Calculated properties

- germanium in Fd-3m, ordered substitutional alloy with Mg occupying 1/16 of the Ge sites, neutral Ge15Mg supercell, space group F-43m: r²SCAN (remark: good to about 1 Å³) volume change per Mg atom relative to the pure host 10.3 Å3